Calculated properties

Formula  System  Functional  Remark  Bond length d(O-Ga) [Å]  O–Zr bond length to the adsorbate [Å]
amorphous InGaZnO4 with 6.9 OH per nm²  surface O atom (bonded to Ga, and to Zr of the adsorbate; 0.5 Å below the adsorbate-free surface's top heavy atom) beside the adsorbed product of the step O-Zr(NMe2)3* + H2O → O-Zr(NMe2)2(OH)* + HNMe2 (earlier: Zr(NMe2)4 binds at O-H and loses NMe2 as HNMe2), coverage 0.86 per nm²  r2SCAN+rVV10  one small patch, and a learned potential made the glass; the surface is metastable, as it has a lower form; the product may have lower forms  1.84  1.93